DFT results

At the HSE06 (partly with r2SCAN force constants) + T-matrix and Boltzmann transport level, a Cl dopant on a C site (Cl_C) in 3C-SiC [F-43m, cubic] (q = +2, 1 unpaired spin, without phonon-carrier scattering) (remark: the same calculation in r2SCAN missed its lab check on dopants that give free carriers; the defect's scattering is probably a little low; leaves out scattering by the defect's spin or reorientation; may not be converged in the phonon mesh; from a small supercell, whose images affect the defect strongly) shows a defect density required to reduce the lattice thermal conductivity by 10% at 300 K of 3.7e+18 per cm³ and a defect density required to reduce the lattice thermal conductivity by 50% at 300 K of 7.8e+19 per cm³.

At the r2SCAN + T-matrix and Boltzmann transport level, interstitial As in ZnInGaO4 [R3m] (ordered model, charge +3, no free-carrier scattering, averaged over directions) (remark: this method missed its lab check on dopants that give free carriers; the defect's scattering is probably a little low; the real, disordered material conducts heat much less well; rough, as an atom is too loosely held to be harmonic) shows a defect density required to reduce the lattice thermal conductivity by 10% at 300 K of 5.4e+18 per cm³ and a defect density required to reduce the lattice thermal conductivity by 50% at 300 K of 9.9e+19 per cm³.